Computed values

Crystal; Symmetry; System; Theory; Remark; E_form [eV atom⁻¹]
AlInSe2; Pmmn; 2 + 2 superlattice; MS-B86bl; -; -0.52
LaSc3As2P2; Cmm2; 2 + 2 superlattice; BEEF-vdW; doubtful: it includes the strain energy of another functional's geometry; -1.39
Ba2Sr3Pd; Immm; -; r2SCAN; -; -0.23
Hf2ZrTiC2Si2; P1; 2 + 2 superlattice; PBEsol; -; -0.79